Relaxed structures from a DFT study of B on Al's site next to interstitial N in AlN (P63mc)

They can include metastable forms, forms that only their symmetry keeps from distorting, and reference structures, such as a clean host or a free molecule. Many lattices were held, and may come from another functional. Learned potentials proposed many of the starting structures, and made any amorphous part.

A supercell with the defect (79 Al, 1 B and 81 N atoms, charge +1, net moment 2 μB), relaxed in HSE06:
161
Lattice="-12.4285 0 0 6.2142 -5.3817 9.9579 -1.5536 13.4542 0" pbc="T T T"
Al -10.877 4.485 0.005
Al -7.768 4.499 0.008
Al -4.659 4.481 0.003
Al -1.554 4.474 -0.001
Al -12.431 7.166 0.008
Al -9.324 7.168 0.011
Al -6.211 7.173 0.01
Al -3.107 7.171 0.003
Al -10.881 9.831 0.044
Al -7.764 9.831 0.044
Al -12.449 12.565 0.024
Al -6.194 12.564 0.025
Al -3.107 12.561 -0.001
N -7.769 -0.877 1.832
N -9.303 1.789 1.849
N -6.234 1.786 1.85
N -10.879 -0.891 1.909
N -4.657 -0.891 1.91
N -1.553 -0.895 1.9
N -3.111 1.794 1.892
N 0.004 1.794 1.892
N -10.874 4.485 1.903
N -7.767 4.492 1.903
N -4.663 4.48 1.903
N -1.553 4.48 1.902
N -9.322 7.175 1.913
N -6.214 7.183 1.914
N -3.108 7.181 1.922
N 0.001 7.179 1.913
N -10.877 9.856 1.931
N -7.767 9.857 1.931
N -4.677 9.885 1.877
N -1.536 9.884 1.877
Al -3.107 9.017 2.411
Al -10.864 0.906 2.474
Al -7.77 0.895 2.478
Al -4.67 0.905 2.475
Al -1.553 0.902 2.482
Al -9.317 3.582 2.474
Al -6.222 3.578 2.472
Al -3.107 3.583 2.488
Al 0.003 3.584 2.486
Al -10.874 6.276 2.497
Al -7.768 6.281 2.498
Al -4.673 6.269 2.476
Al -1.542 6.269 2.475
Al -9.322 8.965 2.514
Al -6.202 8.977 2.511
Al -0.013 8.975 2.511
Al -10.869 11.67 2.471
Al -7.775 11.67 2.471
Al -4.66 11.669 2.497
Al -1.554 11.668 2.497
N -3.108 9.053 4.281
N -9.318 -1.792 4.377
N -6.219 -1.79 4.377
N -3.106 -1.781 4.4
N -0.001 -1.782 4.4
N -7.771 0.891 4.376
N -4.667 0.903 4.378
N -1.553 0.909 4.381
N 1.561 0.904 4.377
N -9.32 3.584 4.381
N -6.216 3.582 4.378
N -3.108 3.589 4.391
N 0 3.592 4.387
N -7.76 6.283 4.401
N -4.65 6.286 4.398
N -1.566 6.287 4.397
N 1.547 6.283 4.4
N -9.321 8.974 4.411
N -6.184 8.981 4.427
N -0.031 8.98 4.426
Al -3.108 7.267 4.725
Al -7.769 -0.901 4.978
Al -4.666 -0.891 4.969
Al -1.553 -0.875 4.979
Al 1.559 -0.891 4.968
Al -9.319 1.792 4.977
Al -6.22 1.785 4.972
Al -3.111 1.791 4.974
Al 0.006 1.793 4.968
Al -7.767 4.479 4.972
Al -4.662 4.472 4.972
Al -1.556 4.475 4.977
Al 1.556 4.481 4.975
Al -9.321 7.177 4.978
Al -6.207 7.179 4.986
Al -0.008 7.177 4.985
Al -7.759 9.873 4.982
Al -4.623 9.891 4.998
Al -1.592 9.89 4.998
Al 1.543 9.872 4.982
N -3.108 7.875 6.648
N -6.173 -3.601 6.884
N -2.938 -3.577 6.947
N -0.169 -3.578 6.947
N 3.066 -3.604 6.884
N -7.772 -0.922 6.879
N -4.654 -0.914 6.873
N -1.553 -0.865 6.876
N 1.55 -0.915 6.874
N -6.228 1.751 6.873
N -3.113 1.777 6.877
N 0.017 1.766 6.871
N 3.11 1.782 6.881
N -4.694 4.399 6.876
N -1.526 4.4 6.88
N -7.767 4.478 6.881
N 1.558 4.481 6.883
N -9.321 7.182 6.874
N -6.198 7.16 6.889
N -0.018 7.159 6.889
N -3.108 6.726 7.191
Al -6.206 -1.803 7.47
Al -3.083 -1.758 7.479
Al -0.024 -1.759 7.478
Al 3.098 -1.808 7.47
Al -7.776 0.869 7.473
Al -4.663 0.88 7.469
Al -1.551 0.909 7.472
Al 1.561 0.878 7.47
Al -6.245 3.523 7.469
Al 0.033 3.533 7.468
Al -3.111 3.551 7.48
Al 3.109 3.577 7.471
Al -7.787 6.28 7.464
Al 1.574 6.282 7.465
Al -6.146 8.965 7.475
Al -0.069 8.964 7.475
Al 3.108 8.975 7.463
B -3.108 9.263 7.49
Al -4.851 6.093 7.576
Al -1.366 6.095 7.577
N -1.554 -4.461 9.1
N -4.651 -4.489 9.363
N 1.543 -4.49 9.363
N 4.661 -4.482 9.363
N -6.211 -1.794 9.368
N -3.103 -1.775 9.37
N -0.005 -1.777 9.37
N 3.104 -1.797 9.368
N -4.663 0.896 9.372
N -1.552 0.908 9.374
N 1.556 0.894 9.376
N 4.658 0.889 9.378
N -6.216 3.574 9.367
N -3.109 3.585 9.382
N 0.002 3.58 9.367
N 3.107 3.586 9.377
N -4.697 6.247 9.419
N -1.519 6.248 9.42
N -7.77 6.283 9.359
N 1.556 6.285 9.36
Al -6.21 -3.588 9.949
Al -3.092 -3.583 9.894
Al -0.016 -3.585 9.894
Al 3.103 -3.59 9.95
Al 1.547 4.491 9.944
Al 4.668 4.489 9.944
Al -3.108 7.186 9.869

A supercell with the defect (79 Al, 1 B and 81 N atoms, charge +1), relaxed in HSE06:
161
Lattice="-12.4285 0 0 6.2142 -5.3817 9.9579 -1.5536 13.4542 0" pbc="T T T"
Al -12.4 1.793 0.001
Al -3.052 1.806 0.026
Al -7.762 4.503 0.012
Al -4.628 4.516 0.016
Al -1.536 4.489 0.003
Al -12.424 7.18 -0.001
Al -3.103 7.186 0
Al -10.878 9.876 0
Al -12.43 12.557 0.005
Al -6.21 12.567 0.016
Al -3.106 12.556 0.009
Al -6.083 1.87 0.083
N -9.284 1.78 1.847
N -10.875 -0.898 1.903
N -7.767 -0.872 1.878
N -4.656 -0.9 1.916
N -1.549 -0.903 1.917
N -6.188 1.802 1.943
N -3.082 1.795 1.923
N 0.021 1.791 1.9
N -10.867 4.479 1.89
N -7.77 4.484 1.903
N -4.652 4.48 1.905
N -1.544 4.485 1.902
N -9.333 7.181 1.893
N -6.235 7.177 1.882
N -3.113 7.174 1.905
N -0.002 7.184 1.904
N -10.883 9.878 1.902
N -7.781 9.878 1.888
N -4.667 9.864 1.905
N -1.552 9.87 1.899
Al -10.854 0.897 2.48
Al -7.75 0.905 2.507
Al -4.633 0.892 2.513
Al -1.533 0.894 2.501
Al -9.318 3.58 2.479
Al -6.212 3.603 2.506
Al -3.096 3.592 2.499
Al 0.006 3.588 2.49
Al -10.879 6.277 2.484
Al -7.786 6.281 2.481
Al -4.685 6.276 2.455
Al -1.552 6.278 2.48
Al -9.331 8.974 2.484
Al -6.233 8.968 2.467
Al -3.102 8.974 2.465
Al -0.005 8.978 2.501
Al -10.872 11.669 2.491
Al -7.769 11.665 2.488
Al -4.657 11.653 2.499
Al -1.549 11.654 2.505
N -4.716 6.253 4.339
N -9.319 -1.792 4.393
N -6.218 -1.798 4.388
N -3.1 -1.826 4.418
N 0.004 -1.814 4.425
N -7.77 0.892 4.396
N -4.651 0.881 4.409
N -1.547 0.887 4.401
N 1.557 0.897 4.384
N -9.337 3.575 4.379
N -6.231 3.576 4.398
N -3.114 3.587 4.397
N -0.014 3.591 4.394
N -7.804 6.265 4.378
N -1.576 6.284 4.387
N 1.53 6.278 4.385
N -9.336 8.968 4.388
N -6.234 8.951 4.372
N -3.102 8.958 4.375
N -0.024 8.985 4.419
Al -3.17 7.143 4.859
Al -4.671 9.818 4.92
Al -7.767 -0.901 4.988
Al -4.658 -0.917 4.984
Al -1.548 -0.903 4.99
Al 1.559 -0.894 4.987
Al -9.323 1.79 4.987
Al -6.212 1.781 4.983
Al -3.102 1.792 4.984
Al 0.002 1.797 4.981
Al -7.788 4.473 4.976
Al -4.68 4.47 4.966
Al -1.567 4.493 4.987
Al 1.542 4.483 4.975
Al -9.347 7.172 4.975
Al -6.256 7.151 4.954
Al -0.017 7.181 4.978
Al -7.78 9.859 4.967
Al -1.58 9.855 5.012
Al 1.547 9.869 4.992
N -3.345 7.19 6.751
N -6.2 -3.602 6.87
N 3.108 -3.586 6.893
N -4.622 -0.96 6.882
N -7.757 -0.907 6.886
N -1.551 -0.899 6.889
N 1.559 -0.886 6.89
N -6.209 1.763 6.881
N -3.111 1.798 6.881
N -0.011 1.811 6.884
N 3.107 1.791 6.884
N -7.79 4.464 6.878
N -4.692 4.459 6.867
N 1.535 4.49 6.877
N -1.595 4.554 6.887
N -6.291 7.135 6.857
N -9.357 7.173 6.878
N -0.031 7.2 6.873
N -4.571 9.637 6.859
N 0.017 -3.518 7.066
B -3.514 8.61 7.1
Al -3.054 -1.861 7.455
Al -6.204 -1.81 7.47
Al 3.114 -1.793 7.482
Al 0.006 -1.705 7.539
Al -7.768 0.888 7.474
Al -4.648 0.868 7.464
Al -1.565 0.909 7.469
Al 1.551 0.918 7.473
Al -6.236 3.559 7.464
Al -3.123 3.599 7.464
Al -0.033 3.622 7.463
Al 3.086 3.585 7.472
Al -4.782 6.22 7.454
Al -7.825 6.254 7.467
Al 1.519 6.281 7.467
Al -1.629 6.398 7.457
Al -6.25 8.901 7.456
Al 0.025 8.957 7.538
Al 3.108 8.964 7.471
N -2.328 8.931 7.886
N -4.62 -4.487 9.348
N -1.366 -4.378 9.304
N -3.087 -1.793 9.34
N -4.65 6.306 9.35
N 1.616 -4.467 9.421
N 4.694 -4.486 9.374
N -6.2 -1.799 9.367
N 3.124 -1.785 9.381
N 0.028 -1.747 9.415
N -4.659 0.893 9.364
N -1.56 0.905 9.366
N 1.556 0.918 9.373
N 4.664 0.902 9.375
N -6.215 3.595 9.365
N -3.118 3.6 9.364
N -0.014 3.606 9.364
N 3.101 3.597 9.374
N -7.769 6.281 9.369
N -1.562 6.308 9.352
N 1.548 6.287 9.372
Al -3.071 -3.563 9.901
Al -4.651 -0.899 9.946
Al -0.011 1.809 9.944
Al -1.567 4.503 9.94
Al -3.081 7.19 9.948
Al -3.114 1.803 9.951
Al 1.544 4.491 9.955
Al 4.66 4.487 9.956
